DFT results

Formula & System & Functional & Remark & Thermochemical threshold at 0 K [eV] \\
\hline
reaction HCOOH(g) + e⁻ → O₂CH⁻(g) + H(g) & parent molecule: formic acid & CCSD(T)//ωB97X-D3(BJ) & not checked against measurements & 1.25 \\